## Co2As (P4/nmm, #129)
r2SCAN meta-GGA results
remark: doubtful: it includes the strain energy of another functional's geometry
energy of formation: 0.0 eV/atom
experiment: Co2As (phase not stated): formation enthalpy = -39.7 kJ/mol (298.15 K)

## InAlPAs (Pmm2, #25)
GGA-PBE results
energy of formation: -0.4 eV/atom

## Mg5Se4Te (I-4m2, #119)
PET-MAD-S 1.6 (machine-learned potential) results
energy of formation: -1.4 eV/atom

## TaWCN (Pmm2, #25)
DFT-LDA results
remark: doubtful: it includes the strain energy of another functional's geometry
energy of formation: -0.8 eV/atom

## cubic SrNbO3
SevenNet-l3i5 (machine-learned potential) results
energy of formation: -2.8 eV/atom

## In5B2P4As3 (R3m, #160)
GGA-PBE results
energy of formation: 0.1 eV/atom

## Sn2GeSi2 (Imm2, #44)
r2SCAN+rVV10 results
energy of formation: 0.1 eV/atom

## HgZnSe2 (P3m1, #156)
TPSS results
energy of formation: -0.4 eV/atom

## Ta2Mo3Co3 (Amm2, #38)
r2SCAN meta-GGA results
remark: doubtful: it includes the strain energy of another functional's geometry
energy of formation: 0.3 eV/atom

## InLiMoO4 (Cm, #8)
GGA-PBE results
energy of formation: -1.8 eV/atom

## CsRbAuInCl6 (F-43m, #216)
GGA-PBEsol results
energy of formation: -1.3 eV/atom

## Cs2Y2S3O (Pm, #6)
GGA-PBE results
remark: doubtful: it includes the strain energy of another functional's geometry
energy of formation: -2.0 eV/atom

## Sc2AlN3 (C2/c, #15)
DFT-LDA results
remark: doubtful: it includes the strain energy of another functional's geometry
energy of formation: -2.0 eV/atom

## Pt3NiSiGe3 (Pm, #6)
r2SCAN meta-GGA results
energy of formation: -0.5 eV/atom

## TiRu2Ag (Fm-3m, #225)
SevenNet-l3i5 (machine-learned potential) results
energy of formation: 0.1 eV/atom

## InBAsBi (R3m, #160)
r2SCAN meta-GGA results
energy of formation: 0.2 eV/atom

## Pb2ZrTiO6 (Pmm2, #25)
RPBE results
remark: doubtful: it includes the strain energy of another functional's geometry
energy of formation: -2.2 eV/atom

## Ba3ZrHf2O9 (Cmmm, #65)
GGA-PBE results
energy of formation: -3.4 eV/atom

## CoNiGeSi (Pm, #6)
PET-OMat-S (machine-learned potential) results
energy of formation: -0.4 eV/atom

## Ni5Zn4Ga (P4/m, #83)
DFT-LDA results
remark: doubtful: it includes the strain energy of another functional's geometry
energy of formation: -0.3 eV/atom

## trigonal Mg3As2
GGA-PBEsol results
energy of formation: -0.6 eV/atom
experiment: Mg3As2 (phase not stated): formation enthalpy = -371.5 kJ/mol (298 K)

## AgCu2Au (P3m1)
GGA-PBEsol results
energy of formation: 0.1 eV/atom

## Cd4S2TeSe (P4mm)
DFT-LDA results
remark: doubtful: it includes the strain energy of another functional's geometry
energy of formation: -0.4 eV/atom

## WAs (P6_3mc, #186)
SCAN results
remark: doubtful: it includes the strain energy of another functional's geometry
energy of formation: 0.5 eV/atom

## NiSbS2Te2 (P-6m2, #187)
r2SCAN meta-GGA results
remark: doubtful: it includes the strain energy of another functional's geometry
energy of formation: 0.1 eV/atom

## Mg2SSe (P3m1, #156)
GGA-PBE results
energy of formation: -1.3 eV/atom

## Cd4Be2S3Se3 (P3m1, #156)
MACE-MPA-0 (machine-learned potential) results
energy of formation: -0.6 eV/atom

## SnGeO4 (C2/m, #12)
r2SCAN meta-GGA results
energy of formation: -1.5 eV/atom

## GaAlAsSb (P3m1)
PET-OMAD-S (machine-learned potential) results
energy of formation: -0.2 eV/atom

## ZrSSe (P3m1, #156)
PBE+D3(BJ) results
energy of formation: -1.5 eV/atom

## ScNbO4 (P-4m2, #115)
PW91 results
remark: doubtful: it includes the strain energy of another functional's geometry
energy of formation: -3.0 eV/atom

## Pb2ZrSnO6 (Fm-3m, #225)
GGA-PBE results
energy of formation: -1.9 eV/atom